Calculated properties

Formula & Symmetry & Case & Method & Remark & Result \\
\hline
Nb$_5$C$_2$N$_3$ & R$\bar{3}$m, No. 166 & (10$\bar{1}$0) plane strained biaxially by -0.5% & DFT (PBE) & - & E(ε) − E(0) 0.964 meV per atom; average in-plane stress (σ$_{xx}$ + σ$_{yy}$)/2 (tensile > 0) -2.680 GPa \\
trigonal Se & - & (0001) plane strained biaxially by -1% & r2SCAN+rVV10 & - & E(ε) − E(0) 0.549 meV per atom; average in-plane stress (σ$_{xx}$ + σ$_{yy}$)/2 (tensile > 0) -0.226 GPa \\
CuPt-ordered In2PAs & R3m & -0.5% uniaxial strain along [0001] & DFT (PBEsol) & - & E(ε) − E(0) 0.199 meV per atom; uniaxial stress (tension positive) -0.469 GPa \\
WSTe & P$\bar{6}$m2, No. 187 & uniaxial [11$\bar{2}$0] strain of +3.6% & SCAN & doubtful: it includes the strain energy of another functional's geometry & E(ε) − E(0) 8.293 meV per atom \\
TaW5Mo2 & Pm & +2% biaxial strain in the (010) plane, other dimensions held & DFT (PBEsol) & doubtful & E(ε) − E(0) 25.34 meV per atom \\
Al$_3$P$_2$As & C222, No. 21 & (001) plane strained biaxially by +2.4% & DFT (PBEsol) & - & E(ε) − E(0) 8.549 meV per atom; average in-plane stress (σ$_{xx}$ + σ$_{yy}$)/2 (tensile > 0) 2.654 GPa \\
Cu$_2$InGaO$_4$ & P$\bar{3}$m1, No. 164 & uniaxial [0001] strain of +1% & MACE-MPA-0+D3(BJ) (machine-learned potential) & - & E(ε) − E(0) 1.130 meV per atom; uniaxial stress (tension positive) 2.867 GPa \\
Ga$_2$CS & P3m1, No. 156 & (0001) plane strained biaxially by +3% & DFT (PBE) & - & E(ε) − E(0) 20.96 meV per atom; average in-plane stress (σ$_{xx}$ + σ$_{yy}$)/2 (tensile > 0) 6.442 GPa \\
Sn$_2$GeTe$_3$ & P$\bar{3}$m1, No. 164 & [0001] axis strained by +2%, remaining dimensions unchanged & DFT (PBEsol) & doubtful & E(ε) − E(0) 2.890 meV per atom \\
Rh$_2$NiCu$_2$Al$_5$ & C2/m, No. 12 & uniaxial [010] strain of +1.6% & SevenNet-0 (machine-learned potential) & - & E(ε) − E(0) 1.213 meV per atom; uniaxial stress (tension positive) 1.727 GPa \\
Sr$_2$TiSnO$_6$ & P4mm, No. 99 & (001) in-plane biaxial strain of +2.25%, no out-of-plane cell relaxation & MACE-MPA-0 (machine-learned potential) & - & E(ε) − E(0) 13.79 meV per atom; average in-plane stress (σ$_{xx}$ + σ$_{yy}$)/2 (tensile > 0) 6.979 GPa \\
TaNb$_3$C$_4$ & P$\bar{6}$m2, No. 187 & (0001) plane strained biaxially by +1.6% & CHGNet 0.3.0 (machine-learned potential) & - & E(ε) − E(0) 8.004 meV per atom; average in-plane stress (σ$_{xx}$ + σ$_{yy}$)/2 (tensile > 0) 6.479 GPa \\
Zr$_2$GeSiO$_8$ & I$\bar{4}$, No. 82 & (001) plane strained biaxially by -3% & DFT (PBEsol) & - & E(ε) − E(0) 28.48 meV per atom; average in-plane stress (σ$_{xx}$ + σ$_{yy}$)/2 (tensile > 0) -15.42 GPa \\
CuPt-ordered InGaP2 & R3m & +3% biaxial strain in the (0001) plane & GFN1-xTB (tight binding) & - & E(ε) − E(0) 17.42 meV per atom; average in-plane stress (σ$_{xx}$ + σ$_{yy}$)/2 (tensile > 0) 3.699 GPa \\
Ga$_3$AlN$_4$ & Pm, No. 6 & (001) in-plane biaxial strain of -3%, no out-of-plane cell relaxation & PET-OMAD-S (machine-learned potential) & - & E(ε) − E(0) 29.66 meV per atom; average in-plane stress (σ$_{xx}$ + σ$_{yy}$)/2 (tensile > 0) -15.09 GPa \\
YSc$_2$InN$_4$ & I4/mmm, No. 139 & sheared by +6.75% between the [110] and [001] axes & PET-MAD-S 1.6+D3(BJ) (machine-learned potential) & - & E(ε) − E(0) 22.57 meV per atom; τ$_{shear}$ 8.677 GPa \\
Al$_5$InAs$_3$P$_3$ & P1, No. 1 & uniaxial [100] strain of +2.4% & SevenNet-0+D3(BJ) (machine-learned potential) & - & E(ε) − E(0) 3.694 meV per atom; uniaxial stress (tension positive) 2.245 GPa \\
Nb$_2$Cr$_2$CN & P4mm, No. 99 & uniaxial [100] strain of -4.5% & PET-OMat-S (machine-learned potential) & - & E(ε) − E(0) 24.20 meV per atom; uniaxial stress (tension positive) -15.36 GPa \\
MnFe$_4$Co$_3$ & Pm, No. 6 & uniaxial [001] strain of -0.5% & MEAM (force field) & - & E(ε) − E(0) 0.021 meV per atom; uniaxial stress (tension positive) 0.401 GPa \\
Ba$_2$TiSnO$_6$ & Pmm2, No. 25 & uniaxial [001] strain of -1.6% & PET-OMAD-S (machine-learned potential) & - & E(ε) − E(0) 1.881 meV per atom; uniaxial stress (tension positive) -2.865 GPa \\
LiAgTaNbO$_6$ & R3, No. 146 & uniaxial [1$\bar{1}$00] strain of -1% & PET-MAD-S 1.6 (machine-learned potential) & - & E(ε) − E(0) 0.604 meV per atom; uniaxial stress (tension positive) -1.710 GPa \\
anti-CdCl2-type Cs$_2$O & R$\bar{3}$m, No. 166 & (0001) plane strained biaxially by -3.6% & MACE-MPA-0 (machine-learned potential) & doubtful: it relaxed to a cell whose proportions differ from the given one's by over 8% & E(ε) − E(0) 7.992 meV per atom; average in-plane stress (σ$_{xx}$ + σ$_{yy}$)/2 (tensile > 0) -1.029 GPa \\
AlIn$_3$N$_4$ & Cm, No. 8 & (010) plane strained biaxially by -2.25% & GFN1-xTB (tight binding) & - & E(ε) − E(0) 6.970 meV per atom; average in-plane stress (σ$_{xx}$ + σ$_{yy}$)/2 (tensile > 0) -3.118 GPa \\
rock-salt LaAs & Fm-3m & +1.5% uniaxial strain along [110] & optB88-vdW & - & E(ε) − E(0) 1.908 meV per atom; uniaxial stress (tension positive) 1.366 GPa \\